DFT results

Crystal  Space group  Theory  Absorption of a small sphere in water (400 to 700 nm) [μm²/μm³]  Absorption of a small sphere in water (700 to 1350 nm) [μm²/μm³]
tetragonal nickel zinc silicide Ni₉ZnSi₂  #123  r2SCAN  16  2.7
orthorhombic BaAg₆In₆ intermetallic  #71  r2SCAN  14  2.9
NaHg6F12  R-3  r2SCAN  0.96  22
orthorhombic CoIr₃ intermetallic  #25  r2SCAN  8.0  2.8
Nb5W4  I4/mmm  r2SCAN  11  4.2
monoclinic nickel gallium silicide Ni₈GaSi₂  #12  r2SCAN  23  5.1
orthorhombic sodium silicide NaSi₆  #63  r2SCAN  5.6  9.4
rhombohedral platinum aluminum oxide Pt₃AlO₈  #166  r²SCAN+rVV10  2.4  3.8
CaAu3Sn  P4/nmm  r2SCAN  26  4.2
monoclinic La₃Au₂Sn₂ intermetallic  #12  r2SCAN  18  6.9
tetragonal Ir₂AgGa₂ intermetallic  #127  r2SCAN  19  6.8
tetragonal titanium molybdenum carbide Ti₄MoC₄  #87  r2SCAN  13  6.4